{"formula": "Ti₃Sn₂O₁₀", "sg": "Cmm2", "xc": "hybrid DFT (HSE06)", "formation energy [eV per atom]": -2.55}